Calculated properties

aqueous conversion of [Cu(NO3)2(H2O)2]⁻ (tetrahedral, singlet, ligand bound by 2 O) to [Cu(NO3)2]⁻ (linear, singlet, ligand bound by 2 O), balanced by liquid water; ligand, in any protonation state: nitrate by LC-ωPBE-D3(BJ)/SMD//B3LYP-D4 with no outer waters (remark: not checked against measurements) => standard Gibbs energy change at 25 °C -20.4 kJ/mol
aqueous conversion of [MoO2(C2H3O2)(C2H4O2)(OH)(H2O)] (distorted octahedral, singlet, ligand bound by 2 carboxyl O, protonated at carboxyl O) to [MoO2(C2H3O2)(C2H4O2)(OH)] (octahedral, singlet, ligand bound by 3 carboxyl O, protonated at carboxyl O), balanced by liquid water; ligand, in any protonation state: acetate by ωB97M-V/SMD//B3LYP-D4 with no outer waters (remark: not checked against measurements) => standard Gibbs energy change at 25 °C -13.2 kJ/mol
the aqueous conversion of [Hf(C4H3O6)(OH)2(H2O)]⁻ (distorted octahedral, singlet, ligand bound by 1 alcohol O and 2 carboxyl O, protonated at alcohol O) to [Hf(C4H3O6)(OH)2(H2O)2]⁻ (pentagonal bipyramidal, singlet, ligand bound by 1 alcohol O and 2 carboxyl O, protonated at alcohol O), balanced by liquid water; ligand, in any protonation state: L-tartrate by r2SCAN-D4/SMD//B3LYP-D4 with no outer waters (remark: not checked against measurements) => standard Gibbs energy change at 25 °C 8.6 kJ/mol
aqueous conversion of [Ce(C2H4NO2)(OH)(H2O)5]⁺ (distorted dodecahedral, doublet, ligand bound by 1 amine N and 1 carboxyl O) to [Ce(C2H4NO2)(OH)(H2O)3]⁺ (octahedral, doublet, ligand bound by 1 amine N and 1 carboxyl O), balanced by liquid water; ligand, in any protonation state: glycinate by LC-ωPBE-D3(BJ)/SMD//B3LYP-D4 with no outer waters (remark: not checked against measurements) => standard Gibbs energy change at 25 °C -5.0 kJ/mol
aqueous conversion of [WO2F2(OH)2]²⁻ (distorted octahedral, singlet) to [WO3F2]²⁻ (trigonal bipyramidal, singlet), balanced by liquid water by PBE0-D3(BJ)/SMD//B3LYP-D4 with no outer waters (remark: not checked against measurements) => standard Gibbs energy change at 25 °C 3.3 kJ/mol
aqueous conversion of [Cu(CO3)(H2O)]⁻ (linear, singlet, ligand bound by 1 O) to [Cu(HCO3)(OH)]⁻ (linear, singlet, ligand bound by 1 O, protonated at O), balanced by liquid water; ligand, in any protonation state: carbonate by ωB97M-V/SMD//B3LYP-D4 with 12 explicit outer waters and a learned potential's vibrations (remark: not checked against measurements; unsure by about 10 kJ/mol) => standard Gibbs energy change at 25 °C 41.0 kJ/mol
aqueous conversion of [Ni(H3SiO4)2(H2O)4] (octahedral, triplet, ligand bound by 1 O and 1 OH, protonated at O ×5 and coordinated O) to [Ni(H3SiO4)2(H2O)3] (octahedral, triplet, ligand bound by 2 O and 1 OH, protonated at O ×5 and coordinated O), balanced by liquid water; ligand, in any protonation state: silicate by PBE0-D3(BJ)/SMD//B3LYP-D4 with no outer waters (remark: not checked against measurements) => standard Gibbs energy change at 25 °C 10.1 kJ/mol
aqueous conversion of [FeCl(OH)(H2O)4]⁺ (octahedral, sextet) to [FeCl(OH)(H2O)3]⁺ (trigonal bipyramidal, sextet), balanced by liquid water by LC-ωPBE-D3(BJ)/SMD//B3LYP-D4 with no outer waters (remark: not checked against measurements) => standard Gibbs energy change at 25 °C 6.2 kJ/mol
aqueous conversion of [Bi(C3H4N2)(OH)(H2O)5]²⁺ (pentagonal bipyramidal, singlet, ligand bound by 1 ring N, protonated at ring N) to [Bi(C3H4N2)(OH)(H2O)4]²⁺ (pentagonal pyramidal, singlet, ligand bound by 1 ring N, protonated at ring N), balanced by liquid water; ligand, in any protonation state: imidazole by ωB97M-V/SMD//B3LYP-D4 with 12 explicit outer waters and a learned potential's vibrations (remark: not checked against measurements; unsure by about 10 kJ/mol) => standard Gibbs energy change at 25 °C 1.0 kJ/mol
the aqueous conversion of [Fe(C2H3N3)(H2O)5]³⁺ (octahedral, sextet, ligand bound by 1 ring N, protonated at ring N) to [Fe(C2H3N3)(H2O)6]³⁺ (pentagonal bipyramidal, sextet, ligand bound by 1 ring N, protonated at ring N), balanced by liquid water; ligand, in any protonation state: 1,2,4-triazole by LC-ωPBE-D3(BJ)/SMD//B3LYP-D4 with no outer waters (remark: not checked against measurements) => standard Gibbs energy change at 25 °C 42.1 kJ/mol
aqueous conversion of [Sn(HPO4)(H2O)3] (distorted seesaw, singlet, ligand bound by 1 phosphoryl O, protonated at phosphoryl O) to [Sn(H2PO4)(OH)(H2O)2] (seesaw, singlet, ligand bound by 1 phosphoryl O, protonated at phosphoryl O ×2), balanced by liquid water; ligand, in any protonation state: phosphate by LC-ωPBE-D3(BJ)/SMD//B3LYP-D4 with no outer waters (remark: not checked against measurements) => standard Gibbs energy change at 25 °C -3.0 kJ/mol
aqueous conversion of [Co(C2H4NO2)(H2O)4]⁺ (octahedral, quartet, ligand bound by 1 amine N and 1 carboxyl O) to [Co(C2H4NO2)(H2O)3]⁺ (trigonal bipyramidal, quartet, ligand bound by 1 amine N and 1 carboxyl O), balanced by liquid water; ligand, in any protonation state: glycinate by PBE0-D3(BJ)/SMD//B3LYP-D4 with no outer waters (remark: not checked against measurements) => standard Gibbs energy change at 25 °C 13.0 kJ/mol
aqueous conversion of [Ta(C10H12N2O8)(OH)(H2O)] (square antiprismatic, singlet, ligand bound by 2 amine N and 4 carboxyl O) to [Ta(C10H12N2O8)(OH)] (pentagonal bipyramidal, singlet, ligand bound by 2 amine N and 4 carboxyl O), balanced by liquid water; ligand, in any protonation state: ethylenediaminetetraacetate by LC-ωPBE-D3(BJ)/SMD//B3LYP-D4 with no outer waters (remark: not checked against measurements) => standard Gibbs energy change at 25 °C -16.6 kJ/mol
aqueous conversion of [Ge(HPO4)(OH)4]²⁻ (trigonal bipyramidal, singlet, ligand bound by 1 phosphoryl O, protonated at phosphoryl O) to [Ge(HPO4)(OH)4(H2O)]²⁻ (octahedral, singlet, ligand bound by 1 phosphoryl O, protonated at phosphoryl O), balanced by liquid water; ligand, in any protonation state: phosphate by ωB97M-V/SMD//B3LYP-D4 with no outer waters (remark: not checked against measurements) => standard Gibbs energy change at 25 °C 26.8 kJ/mol
aqueous conversion of [Ca(C6H4O2)(H2O)6] (capped trigonal prismatic, singlet, ligand bound by 1 phenolic O) to [Ca(C6H4O2)(H2O)6] (pentagonal bipyramidal, singlet, ligand bound by 1 phenolic O), ligand, in any protonation state: catecholate by ωB97M-V/SMD//B3LYP-D4 with 12 explicit outer waters and a learned potential's vibrations (remark: not checked against measurements; unsure by about 10 kJ/mol) => standard Gibbs energy change at 25 °C 12.0 kJ/mol
aqueous conversion of [Co(C3H2O4)2(H2O)2]²⁻ (octahedral, quartet, ligand bound by 4 carboxyl O) to [Co(C3H2O4)2]²⁻ (tetrahedral, quartet, ligand bound by 4 carboxyl O), balanced by liquid water; ligand, in any protonation state: malonate by LC-ωPBE-D3(BJ)/SMD//B3LYP-D4 with no outer waters (remark: not checked against measurements) => standard Gibbs energy change at 25 °C -4.2 kJ/mol